Simulation summary

V$_3$B$_4$ [Immm, no. 71], -1.5% uniaxial strain along [001]; MACE-MPA-0 (machine-learned potential); energy relative to the unstrained cell: 3.671 meV/atom; uniaxial stress, positive in tension: -9.056 GPa
CdHg$_3$S$_2$Te$_2$ [R3m, no. 160], -2% uniaxial strain along [1-100]; PBEsol; energy relative to the unstrained cell: 1.300 meV/atom; uniaxial stress, positive in tension: -0.749 GPa
SiBi4Te7 [P-3m1], -1.5% biaxial strain in the (0001) plane; rev-vdW-DF2; energy relative to the unstrained cell: 3.103 meV/atom; mean in-plane stress, positive in tension: -1.017 GPa
GaAl$_3$AsSb$_3$ [P3m1, no. 156], -1% biaxial strain in the (10-10) plane; PET-OMAD-S (machine-learned potential); energy relative to the unstrained cell: 1.810 meV/atom; mean in-plane stress, positive in tension: -1.056 GPa
Nb$_2$MoRu$_4$Ag [P4/mmm, no. 123], -3% biaxial strain in the (001) plane; MACE-MPA-0 (machine-learned potential) (remark: doubtful: it relaxed to a cell whose proportions differ from the given one's by over 8%); energy relative to the unstrained cell: 13.80 meV/atom; mean in-plane stress, positive in tension: -4.444 GPa
Hf2MoWO10 [Pm], +1% biaxial strain in the (001) plane; r2SCAN; energy relative to the unstrained cell: 2.618 meV/atom; mean in-plane stress, positive in tension: 3.526 GPa
NiAs-type MgTe [P63/mmc], +1% uniaxial strain along [1-100], other dimensions held; MACE-MPA-0+D3(BJ) (machine-learned potential); energy relative to the unstrained cell: 0.684 meV/atom; uniaxial stress, positive in tension: 0.851 GPa
σ-Ta$_2$Al, -0.5% uniaxial strain along [100]; PET-MAD-S 1.6 (machine-learned potential); energy relative to the unstrained cell: 0.349 meV/atom; uniaxial stress, positive in tension: -1.320 GPa
ordered Ir$_2$Te$_{1.25}$S$_{1.75}$ [P1, no. 1], -1.2% biaxial strain in the (001) plane; PET-MAD-S 1.6 (machine-learned potential); energy relative to the unstrained cell: 4.982 meV/atom; mean in-plane stress, positive in tension: -3.670 GPa
Zr$_3$Ti$_3$GaBi$_2$ [P-62m, no. 189], +2.4% biaxial strain in the (0001) plane, other dimensions held; MACE-MPA-0 (machine-learned potential); energy relative to the unstrained cell: 19.12 meV/atom; mean in-plane stress, positive in tension: 5.667 GPa
Co$_2$Ni$_2$Cu$_3$ [Imm2, no. 44], -0.5% uniaxial strain along [001]; EAM (force field); energy relative to the unstrained cell: 0.174 meV/atom; uniaxial stress, positive in tension: -1.006 GPa
2H delafossite copper aluminum dioxide, +2.4% uniaxial strain along [11-20]; r2SCAN; energy relative to the unstrained cell: 4.746 meV/atom; uniaxial stress, positive in tension: 6.523 GPa
ordered Mg$_{0.25}$Zn$_{0.75}$O [Pm, no. 6], +1.5% uniaxial strain along [001], other dimensions held; PBEsol; energy relative to the unstrained cell: 1.446 meV/atom; uniaxial stress, positive in tension: 2.933 GPa
orthorhombic Bi2Se3 [Pnma], -0.75% uniaxial strain along [010]; GFN1-xTB (tight binding) (remark: doubtful: it relaxed to a cell whose proportions differ from the given one's by over 8%); energy relative to the unstrained cell: 0.286 meV/atom; uniaxial stress, positive in tension: -0.485 GPa
Cs$_2$PdHgBr$_6$ [I4/mmm, no. 139], -1% uniaxial strain along [100]; r2SCAN; energy relative to the unstrained cell: 0.219 meV/atom; uniaxial stress, positive in tension: -0.178 GPa
GaAl$_4$As$_4$Sb [Imm2, no. 44], -0.75% biaxial strain in the (001) plane; r2SCAN; energy relative to the unstrained cell: 0.998 meV/atom; mean in-plane stress, positive in tension: -0.876 GPa
Ag$_5$Si [Amm2, no. 38], +1% uniaxial strain along [100]; PET-MAD-S 1.6 (machine-learned potential); energy relative to the unstrained cell: 0.610 meV/atom; uniaxial stress, positive in tension: 1.128 GPa
ScPt$_5$Sb [P4/mmm, no. 123], +3.6% uniaxial strain along [100], other dimensions held; PET-OMat-S (machine-learned potential); energy relative to the unstrained cell: 15.83 meV/atom; uniaxial stress, positive in tension: 7.658 GPa
La$_3$B$_2$C$_2$N$_2$ [C2/m, no. 12], +1% biaxial strain in the (100) plane; CHGNet 0.3.0 (machine-learned potential); energy relative to the unstrained cell: 0.980 meV/atom; mean in-plane stress, positive in tension: 0.970 GPa
Mg$_2$Mo$_4$NiRh$_5$ [I4/mmm, no. 139], +2% biaxial strain in the (001) plane, other dimensions held; PET-OMat-S (machine-learned potential); energy relative to the unstrained cell: 14.82 meV/atom; mean in-plane stress, positive in tension: 7.584 GPa
BaLi$_4$Sb$_2$ [R-3m, no. 166], +6.75% shear strain between [0001] and [11-20]; PBEsol+D3(BJ); energy relative to the unstrained cell: 6.218 meV/atom; shear stress: 1.376 GPa
ordered Ge$_{0.5}$Si$_{3.5}$C [Imm2, no. 44], +0.75% shear strain between [010] and [001]; PET-OMat-S (machine-learned potential); energy relative to the unstrained cell: 0.254 meV/atom; shear stress: 0.701 GPa
LiSc$_2$BiO$_6$ [R3, no. 146], -1.5% biaxial strain in the (0001) plane; r2SCAN+rVV10+SOC; energy relative to the unstrained cell: 4.600 meV/atom; mean in-plane stress, positive in tension: -4.235 GPa
Pt$_5$CuP [P4/mmm, no. 123], -2.4% uniaxial strain along [100]; PET-MAD-S 1.6 (machine-learned potential); energy relative to the unstrained cell: 4.245 meV/atom; uniaxial stress, positive in tension: -3.785 GPa
RuCu$_3$Al$_8$ [C222, no. 21], +2.4% biaxial strain in the (010) plane; PBEsol (remark: doubtful); energy relative to the unstrained cell: 7.459 meV/atom
Mn$_3$Co$_2$Ni$_7$ [Pmmm, no. 47], -2.25% uniaxial strain along [100], other dimensions held; PET-OMat-S (machine-learned potential); energy relative to the unstrained cell: 4.002 meV/atom; uniaxial stress, positive in tension: -5.189 GPa
HgZn$_3$S$_2$Se$_2$ [R3m, no. 160], +2% biaxial strain in the (0001) plane, other dimensions held; PBEsol; energy relative to the unstrained cell: 7.236 meV/atom; mean in-plane stress, positive in tension: 2.642 GPa
ZnHg$_4$Se$_2$Te$_3$ [I-4m2, no. 119], +0.5% biaxial strain in the (001) plane; r2SCAN; energy relative to the unstrained cell: 0.202 meV/atom; mean in-plane stress, positive in tension: 0.211 GPa
SrCu$_2$Se$_4$ [I4$_1$/a, no. 88], +2.4% biaxial strain in the (001) plane; PET-OMat-S (machine-learned potential); energy relative to the unstrained cell: 7.667 meV/atom; mean in-plane stress, positive in tension: 1.981 GPa
rhombohedral graphite (C) [R-3m], +1.5% uniaxial strain along [11-20], other dimensions held; rev-vdW-DF2; energy relative to the unstrained cell: 6.216 meV/atom; uniaxial stress, positive in tension: 15.18 GPa
Pb$_4$SbAsBr$_2$ [I-4m2, no. 119], +4.5% biaxial strain in the (001) plane, other dimensions held; MS0; energy relative to the unstrained cell: 34.91 meV/atom; mean in-plane stress, positive in tension: 3.466 GPa
Gd2NiZn3 [Pmm2], +0.75% uniaxial strain along [010]; PET-OMat-S (machine-learned potential); energy relative to the unstrained cell: 0.258 meV/atom; uniaxial stress, positive in tension: 0.575 GPa